DFT results

2-atom Bi nanocluster on β-Si3N4(10-10) whose surface holds 4.5 NH2 and 4.5 NH per nm², most stable cluster geometry obtained, surface reaction not included / rev-vdW-DF2 (remark: the same calculation in r2SCAN+rVV10 missed its lab check; may include a change of the surface itself) / energy per atom to break the cluster up completely into isolated adatoms on the surface: 1.50 eV / dissociation energy for loss of one atom as an isolated adatom: 3.01 eV / mean adsorption energy per atom relative to free atoms (positive = exothermic): 1.84 eV